DFT results

compound	space group	case	functional	remark	result	experiment
MgCdHg2Se4	I-42m	+1.6% uniaxial strain along [100]	HSE06	-	lattice constant c 12.09 Å; density 6.194 g/cm³; mean distance to the nearest neighbour 2.618 Å; shortest distance from Mg to its first shell of neighbours 2.586 Å; longest distance from Mg to its first shell of neighbours 2.586 Å; mean transverse strain -0.659 %	-
SrAg2PbS4	I-42m, no. 121	-1.5% uniaxial deformation along [100]	r2SCAN	-	lattice constant c 7.826 Å; density 5.610 g/cm³; mean distance to the nearest neighbour 2.600 Å; shortest distance from S to its first shell of neighbours 2.474 Å; longest distance from S to its first shell of neighbours 2.479 Å; mean transverse strain 0.522 %	-
Nb2C	P-3m1	+0.8% biaxial strain in the (10-10) plane	r2SCAN	-	lattice constant c 5.021 Å; density 7.678 g/cm³; mean distance to the nearest neighbour 2.193 Å; shortest distance from Nb to its first shell of neighbours 2.193 Å; longest distance from Nb to its first shell of neighbours 2.207 Å; strain normal to the (10-10) plane -0.580 %	unstrained Nb2C (Mo2C type, P-3m1): density = 7.85 g/cm³ (x-ray); unstrained Nb2C (Mo2C type, pseudohexagonal, P-3m1): a = 3.128, c = 4.974 Å
ZrNb2Mo	Cmmm, no. 65	-	PBEsol	-	lattice constant c 6.895 Å; density 8.637 g/cm³; mean distance to the nearest neighbour 2.807 Å; mean distance from Zr to its 14 nearest neighbours 3.112 Å	-
Mo2O3	R-3c, no. 167	+1% uniaxial deformation along [11-20]	r2SCAN	-	lattice constant c 16.75 Å; density 7.588 g/cm³; mean distance to the nearest neighbour 2.048 Å; shortest distance from O to its first shell of neighbours 2.048 Å; longest distance from O to its first shell of neighbours 2.131 Å	-
ordered Mg0.5Zn0.5Te	P-4m2, no. 115	ε_biax = +0.5% in the (100) plane	r2SCAN	-	lattice constant c 6.368 Å; density 4.575 g/cm³; mean distance to the nearest neighbour 2.702 Å; shortest distance from Te to its first shell of neighbours 2.673 Å; longest distance from Te to its first shell of neighbours 2.787 Å; strain normal to the (100) plane -0.379 %	-
body-centered tetragonal In	-	ε_biax = +3% in the (100) plane	r2SCAN	-	lattice constant c 5.234 Å; density 6.994 g/cm³; mean distance to the nearest neighbour 3.146 Å; shortest distance from In to its first shell of neighbours 3.146 Å; longest distance from In to its first shell of neighbours 3.473 Å; strain normal to the (100) plane -2.184 %	unstrained In (I4/mmm): density = 7.286 g/cm³ (298 K); unstrained In (tetragonal, I4/mmm): a = 3.253, c = 4.946 Å
Sb4Se2S	R-3m, no. 166	at 1.5 GPa	r2SCAN+D3(BJ)	doubtful	lattice constant c 39.14 Å	-